First-principles data

| Crystal | Space group | System | Method | Remark | Substitutional energy [eV] |
|---|---|---|---|---|---|
| PdNF | P-1 | O-on-F substitution (O_F), site fraction 1/12 | optPBE-vdW | doubtful: it includes the strain energy of another functional's geometry | 1.7 |
| Cd4Zn4SSe7 | Pm | Tl substituting for Cd (site 4 of 4), 1 in 8 | LDA | doubtful: it includes the strain energy of another functional's geometry | 1.4 |